DFT results

Q: What does r2SCANh give for FeOsO₄ (space group I4₁md)?
A: The calculated band gap is 1.09 eV.

Q: What does r2SCAN+U give for CrO (chromium monoxide) (space group C2)?
A: The calculated band gap is 1.76 eV.

Q: What does HSE06 give for CsHgSeF (space group C2/m)?
A: The calculated band gap is 3.18 eV.

Q: What does HSE06 give for KHSO₄ (potassium acid sulfate) (space group P2₁)?
A: The calculated band gap is 7.67 eV.

Task: estimate the PBE result for M-fergusonite thulium orthoniobate (remark: 4f levels left out).
Answer: calculated band gap 3.68 eV

Q: What does HSE06 give for VO2(M1) (space group P21/c)?
A: The calculated band gap is 2.08 eV.
In experiments on it, the band gap is 0.7 eV (300 K).

Task: estimate the HSE06 result for Cs2SrCaBr6 (space group P21/c).
Answer: calculated band gap 5.85 eV

Q: What does PBE give for BaLu2NiO5 (space group Immm)?
A: The calculated band gap is 0.87 eV.

Task: estimate the r2SCAN+U result for MgFeO₂ (space group C2/m).
Answer: calculated band gap 2.31 eV

Q: What does r²SCAN give for Cs₂LiAlH₆ (space group P-3m1)?
A: The calculated band gap is 3.29 eV.

Task: estimate the r2SCAN+rVV10 result for Cu2MnSiSe4 (space group Pmn21).
Answer: calculated band gap 1.29 eV

Q: What does HSE06 give for pyrochlore potassium tantalum oxide?
A: The calculated band gap is 4.81 eV.
Experimentally, it has a band gap of 4.6 eV (powder).

Q: What does HSE06 give for RbMn2AsS (space group I4mm)?
A: The calculated band gap is 1.88 eV.

Task: estimate the HSE06 result for Lu₂NbO₅(OH) (space group P1).
Answer: calculated band gap 5.05 eV

Task: estimate the DD-r2SCANH with spin-orbit coupling result for CaHgO2 (space group R-3m).
Answer: calculated band gap 4.77 eV

Q: What does PBE0 give for Sr2ThF8 (space group I4/mmm)?
A: The calculated band gap is 9.80 eV.

Task: estimate the r²SCAN result for MnThSe3 (space group Cmcm).
Answer: calculated band gap 1.00 eV

Q: What does r²SCAN give for La3Au4Si4 (space group P-4m2)?
A: The calculated band gap is 0.00 eV.

Task: estimate the r2SCAN+rVV10 result for K₃Si₂F₁₁ (space group Cmme).
Answer: calculated band gap 7.78 eV

Task: estimate the r²SCAN result for Na₂UO₄ (sodium monouranate) (space group Pbam).
Answer: calculated band gap 2.13 eV

Task: estimate the PBE result for LuBiTeO₆ (space group P2₁2₁2).
Answer: calculated band gap 2.64 eV

Q: What does PBE give for P₄O₉ (tetraphosphorus nonaoxide) (space group R3)?
A: The calculated band gap is 5.38 eV.

Q: What does r²SCAN give for NpGeSi (space group Cc)?
A: The calculated band gap is 0.00 eV.

Task: estimate the HSE06 result for Y₂TaReN₆ (space group C2).
Answer: calculated band gap 2.81 eV

Task: estimate the G0W0 with spin-orbit coupling result for TlCd₂Se₃ (space group P1).
Answer: calculated band gap 2.03 eV

Q: What does HSE06 give for CaMg3Te4 (space group P-43m)?
A: The calculated band gap is 3.19 eV.

Q: What does HSE06 give for Na₂CuAs (space group P6₃/mmc)?
A: The calculated band gap is 0.13 eV.

Task: estimate the r²SCAN result for Ba2ZnOsO6 (space group Fm-3m).
Answer: calculated band gap 0.00 eV

Q: What does HSE06 give for Y2ThO4F2 (space group P-3m1)?
A: The calculated band gap is 6.43 eV.

Task: estimate the r2SCAN+rVV10 result for SbO₂F (space group Pnnm).
Answer: calculated band gap 2.36 eV

Q: What does r2SCAN+rVV10 give for LiCdI3 (space group R3m)?
A: The calculated band gap is 2.13 eV.

Task: estimate the r2SCAN+rVV10 result for KNiAs (space group P6₃/mmc).
Answer: calculated band gap 0.00 eV